Computed values

r2SCAN on HSE06 geometries gives Zn on Al's site next to interstitial H in wurtzite AlN [P63mc] (charge -1, spin 1/2, about Cs symmetry, nucleus: Al with 4 N at 1.84 to 1.91 Å, 3.9 Å from the atom with the most spin, mean of 2 alike) (remark: this charge is never the stable one) an e²qQ/h of ²⁷Al of -3.81 MHz and a N↑ − N↓ in the atom's Voronoi cell of 0.015 electrons. PBEsol on HSE06 geometries gives a calcium-for-aluminum substitution in α-Al2O3 (charge +2, spin 3/2, about C3 symmetry, nucleus: Al with 6 O at 1.80 to 2.04 Å, 2.0 Å from the atom with the most spin, mean of 3 alike) (remark: the ground state is unsure) an e²qQ/h of ²⁷Al of 5.12 MHz and a N↑ − N↓ in the atom's Voronoi cell of -0.004 electrons.